Simulation summary

cubic Mg3GaP (magnesium gallium phosphide) [Pm-3m] / RPBE / density of states within about 0.2 eV of the Fermi energy: 0.547 states/eV per atom / Hill-averaged shear modulus G_H: 18.31 GPa / VRH Young's modulus: 47.60 GPa / elastic constant C11: 80.28 GPa / elastic constant C12: 19.41 GPa / elastic constant C44: 12.86 GPa
monoclinic GeSiN2O [Cm], biaxially strained by -1.2% in the (001) plane / GGA-PBEsol / strain perpendicular to the (001) plane: 0.660 %